{"compound": "hexagonal Cr3 Nb4", "space_group": "P6/mmm", "method": "HSE06", "density of states within about 0.4 eV of the Fermi level [states/eV per atom]": 0.619}
{"compound": "tetragonal Mg7 Ni1 O8", "space_group": "P4/mmm", "method": "PBEsol", "remark": "doubtful: the moment doesn't fit the electron count, so bands are partly filled on this k-mesh", "density of states within about 0.4 eV of the Fermi level [states/eV per atom]": 0.107, "spin polarisation near the Fermi level [%]": -2.23, "largest spin moment on one atom [μB]": 0.984}